Formula & Case & Method & Remark & Result \\
\hline
gaseous Al(CH3CH(CH2)CH3)2(CH3) & 10 Pa in a N$_2$ background of 100 Pa & unimolecular rate theory on ωB97M(2)//PBE0-D3(BJ) & the same calculation in ωB97M-V missed its lab check on main-group rates & log10 of the total first-order rate constant for one-step unimolecular decomposition, in s⁻¹, at 100 °C -3.2; log10 of the total first-order rate constant for one-step unimolecular decomposition, in s⁻¹, at 200 °C 0.2; log10 of the total first-order rate constant for one-step unimolecular decomposition, in s⁻¹, at 300 °C 2.5; log10 of the total first-order rate constant for one-step unimolecular decomposition, in s⁻¹, at 400 °C 4.1; temperature at which the total single-step unimolecular decomposition rate constant reaches 0.01 s⁻¹ 130 °C \\
the aqueous cleavage of the Si-O bond of SiH(OH)2-OSiH3 (a cluster model of hydrogen silsesquioxane) by HF & 3 further explicit waters, etchant at 1 mol/L, associative path & PBE0-D3(BJ)/SMD//B3LYP-D4 & this method missed its lab check; the change with temperature is unreliable & log₁₀(k$_{TST}$/s⁻¹) per bond (80 °C, [etchant] = 1 M) 3.1 \\
bare RuAl(110) & Ge atom (in ClGe; bonded to Cl, and to 2 Ru of the surface) of reacted GeCl4 (split into ClGe (on Ru) and 3 × Cl (on Al and Ru)), coverage 1.00 per nm² & r²SCAN ΔSCF on r²SCAN+rVV10 geometries & its lab check passed, but had no case like this; a 3p hole stands in for the 3d one; other products may be lower & Ge 3d5/2 core-electron binding energy (CEBE) from E$_F$ on a scale anchored to one measured line 29.25 eV \\
unsupported (01$\bar{1}$2) slab of corundum-type α-Ga$_2$O$_3$ (space group R$\bar{3}$c) containing 7 cation layers & hkl relative to a 5.0 Å × 5.0 Å × 13.4 Å cell, unpassivated & one-shot HSE06 on r²SCAN+rVV10 orbitals and geometries & not checked against measurements & specific surface energy (mean of both faces) 1.54 J/m2; energy relative to the bulk β (C2/m) phase 438.0 meV per cation; energy of the crystal that it was cut from relative to the bulk β (C2/m) phase 72.4 meV per cation \\
amorphous Si3N4 with 4.3 NH2 and 4.3 NH per nm² & Co(CO)3(NO) adsorbed, 1.16 nm² cell & transition-state theory on ωB97M-V//r²SCAN+rVV10 & not checked against measurements; its electronic state is in doubt; one patch of a glass that a learned potential made; the reference surface relaxed to a lower form; the slab has a lower form & Arrhenius E$_{des}$ for intact molecular desorption at 250 °C 0.48 eV; log10[k$_{des}$,mol (s⁻¹)] at 150 °C 11.1; log10[k$_{des}$,mol (s⁻¹)] at 250 °C 12.2; log10[k$_{des}$,mol (s⁻¹)] at 350 °C 13.0 \\
Pca2₁ Hf$_{0.5}$Zr$_{0.5}$O$_2$ with La on 6.25% and Ta on 6.25% of the cation sites & (001) film with ε$_{xx}$ = ε$_{yy}$ = -2% in the film plane, one quasirandom Hf$_{14}$Zr$_{14}$La$_2$Ta$_2$O$_{64}$ supercell, monodomain, index 1 for the long axis, index 3 for the polarization direction relative to fluorite & LDA & not checked against measurements & elastic stiffness coefficient c44 (Voigt notation) 87 GPa; elastic stiffness coefficient c55 (Voigt notation) 95 GPa; elastic stiffness coefficient c66 (Voigt notation) 142 GPa \\
amorphous form of In$_2$O$_3$ & In atom (bonded to 4 O; to 5 O without the defect; 2.75 Å from the defect) at an O vacancy holding two H (charge +2; as one H on metal and a hydroxyl; the missing O was bonded to 4 In; nearest metals In at 2.0 Å, In at 2.1 Å, In at 2.7 Å, In at 2.8 Å and In at 3.8 Å) & HSE06 on r²SCAN geometries & such values missed their lab check, which had only other elements; a learned potential made the glass & QCC C_Q for In-115 269 MHz \\
gas-phase reaction Ge(OtBu)2 → Ge(OH)(OtBu) + Me2C=CH2 & - & ωB97M(2)//PBE0-D3(BJ) & not checked against measurements & enthalpy change of the reaction at 298 K 58.6 kJ mol⁻¹ \\
gas-phase ion-pair formation e⁻ + n-C3F7 → CF3CF2CF⁺ (rearranged) + F⁻ + e⁻ & parent molecule: heptafluoropropyl radical & B2GP-PLYP-D3(BJ)//ωB97X-D3(BJ) & not checked against measurements & thermodynamic threshold energy at 0 K 10.52 eV \\
polar Pca2₁ phase of ZrO$_2$ with 6.25 cat.% Ti & (001) epitaxial film, -3% biaxial strain, alloy modeled by one Zr$_{30}$Ti$_2$O$_{64}$ SQS & r2SCAN & not checked against measurements & tr(ε^S)/3 (static, relative) 25.1; through-thickness static dielectric constant at fixed strain 28.2; ε$_∞$ (mean) 5.18; static dielectric tensor component ε$_{11}$ at fixed strain, with 1 along the long axis a 21.5; ε$_b$ at fixed strain (static) 25.7; static dielectric constant parallel to the polarization axis c at constant strain 28.2 \\
non-crystalline In–Ga–Zn oxide with [In]:[Ga]:[Zn] = 5:1:3 & O atom (bonded to 1 In, 2 Ga and 1 Zn; 3.63 Å from the defect) at interstitial H (charge -1; as a hydroxyl; nearest metals Zn at 2.4 Å, Zn at 2.4 Å, In at 2.7 Å, In at 2.7 Å and Ga at 2.7 Å) & LAK on r²SCAN geometries & such values missed their lab check; a learned potential made the glass; it may ionize in a larger cell; metals trap two of the electrons, and in HSE06 such forms are almost never as stable as charge +1 & ¹⁷O quadrupolar coupling constant C_Q 3.03 MHz \\
adsorbed O$_2$ on Ru(0001) with preadsorbed O at 5.9 atoms/nm² & in-plane cell area 1.02 nm² & rev-vdW-DF2 & - & shortest O–Ru bond length between adsorbate and surface 1.97 angstrom; O–O bond distance in the adsorbate 1.46 angstrom \\
gas-phase reaction V(OMe)4 + NH3 → V(NH2)(OMe)3 + MeOH & - & PBE0-D3(BJ) & not checked against measurements; the barrier from the reactants' complex may be much higher & H$_{TS}$ − ΣH(separated reactants) at 298 K, one step 48.5 kJ mol⁻¹; activation entropy at 298 K and 1 bar for a single step, relative to separated reactants -162 J/(mol K) \\
Σ79 (10 7 3)[-111] symmetric tilt grain boundary in bcc W & - & RPBE & not checked against measurements & interfacial work of separation 4.18 J/m2 \\
an adlayer of PF3 on Si-terminated hexagonal MoSi2(10-11) & 1.07 nm² cell & rev-vdW-DF2 & not checked against measurements & coverage-averaged adsorption energy at 0.9/nm², per adsorbate, negative when stable -1.07 eV; coverage-averaged adsorption energy at 1.9/nm², per adsorbate, negative when stable -1.01 eV; coverage-averaged adsorption energy at 2.8/nm², per adsorbate, negative when stable -0.88 eV \\
α-cristobalite SiO$_2$(101) with a single-silanol surface concentration of 4.9 × 10¹⁴ cm⁻² & reaction O-SiH2I* + H → O-SiHI* + H2 (hydrogen abstraction by a radical; following O-H* + SiH2I2 → O-SiH2I* + HI; the grafted Si is bonded to one O of the surface), in-plane supercell area of 1.63 nm² & r²SCAN+rVV10 & not checked against measurements & reaction energy from separated reactants to separated products -0.75 eV; ΔE$_{rxn}$ from separated reactants to products still adsorbed on the surface -0.84 eV; desorption energy E$_{des}$ of the gaseous product 0.09 eV \\